Computed values

r2SCAN-D4//PBE0-D3(BJ) predicts that the gas-phase reaction Te(tBu)2 + HF → Te(tBu)F + isobutane (remark: not checked against measurements; the barrier from the reactants' complex may be much higher) has a one-step enthalpic barrier at 298 K, measured from the isolated reactants of 167.9 kJ/mol.

PBEsol gives the Σ21 (4-21)[11-2] symmetric tilt grain boundary in diamond-cubic C (remark: from thin grains and few k-points, so it can be tenths of an eV off; the cell has a built-in field) a highest occupied level relative to the bulk valence band maximum of -0.21 eV and a lowest unoccupied level relative to the bulk conduction band minimum of -0.17 eV.

HSE06 on r2SCAN geometries gives a Ga atom (with a share of the trapped electrons; neighbours O at 1.86, 1.89 and 1.94 Å; nearest metal Ga at 2.41 Å; 3.6 Å from the defect) at an O vacancy holding one H (charge -1; as H on metal; the missing O was bonded to 4 Ga; nearest metals Ga at 1.9 Å, Ga at 2.1 Å, Ga at 2.2 Å, Ga at 2.3 Å and Ga at 3.2 Å) in amorphous Ga2O3 (remark: such values missed their lab check; a learned potential made the glass; metals trap two of the electrons, and in HSE06 such forms are almost never as stable as charge +1) a ⁷¹Ga C_Q of 21.6 MHz and an asymmetry η_Q of the quadrupole coupling tensor of 0.50.

HSE06+rVV10 on r2SCAN+rVV10 geometries predicts that single niobium adatom on suspended monolayer WSe2 (1H polytype) without defects (remark: the same calculation in r2SCAN+rVV10 missed its lab check; a lower state that displaces an atom of the sheet isn't counted) has an adsorption energy at the most stable site, relative to the isolated atom (positive = bound) of 2.61 eV.

HSE06 on r2SCAN geometries predicts that an O atom (bonded to 2 Ga and 1 Zn; 3.03 Å from the defect) at an O vacancy holding one H (charge +1; as H on metal; the missing O was bonded to 2 Ga and 2 Zn; nearest metals Ga at 1.9 Å, Zn at 2.0 Å, Zn at 2.3 Å, Ga at 2.4 Å and Ga at 3.2 Å) in a-GaZnO (Ga:Zn = 5:1) (remark: such values missed their lab check; a learned potential made the glass) has an electric quadrupole coupling constant C_Q of the O-17 nucleus of 3.71 MHz.

r2SCAN+rVV10 gives bis(cyclopentadienyl)ruthenium adsorbed on a full inhibitor layer of ethanol (bound by EtOH → C2H5O* + ½ H2; 4.7 per nm²) on Cu (111), bare (1.48 nm² supercell) (remark: not checked against measurements; the inhibitors move aside, over an unknown barrier) a molecular ΔE_ads (negative for binding) of -0.55 eV.

r2SCAN ΔSCF predicts that an O atom (neighbours Zn at 1.92 Å (which has 4 O), Zn at 2.03 Å (4 O), In at 2.17 Å (6 O), In at 2.23 Å (6 O); 2.58 Å from the defect) at an O vacancy holding one H (charge +1; as H on metal; the missing O was bonded to 1 Ga and 2 Zn; nearest metals Ga at 1.7 Å, Zn at 2.2 Å, Zn at 2.3 Å, Ga at 3.2 Å and Ga at 3.4 Å) in non-crystalline InGaZnO4 (remark: not checked against measurements; a learned potential made the glass; without the cell's charged background, about 0.2 eV higher per unit of positive charge) has an O 1s XPS binding energy shift vs. the mean over O atoms in the defect-free film of -0.07 eV.

B2GP-PLYP-D3(BJ)//ωB97X-D3(BJ) predicts that gaseous Ge(SiH3)⁻ (triplet, anion of: (silyl)germanium) (remark: the singlet is spin-contaminated, so the true gap is probably about twice this) has a ΔE_elec(singlet − triplet) of 0.23 eV.